Simulation summary

Crystal  Symmetry  System  Theory  Li–As interatomic distance (4 closest As neighbours) [angstrom]  Longitudinal force constant ΦL(Li–As) for the 4 As atoms nearest to Li [eV/Å²]
zinc-blende GaAs  F-43m  Li on Ga's site, charge -2  r²SCAN  2.42  3.4